Calculated properties

PBEsol ΔSCF on r2SCAN+rVV10 geometries predicts that a C atom (bonded to H, 2 C and Hf; one of 5 alike) of intact adsorbed HfCp(NMe2)3 on monoclinic HfO2(-111) hydroxylated to 2.3 bridged and 2.3 terminal OH groups/nm² (coverage 0.76 per nm²) (remark: not checked against measurements) has a core-level C 1s binding-energy shift (relative to C bonded to H, 2 C and Hf in gaseous HfCp(NMe2)3) of 0.01 eV.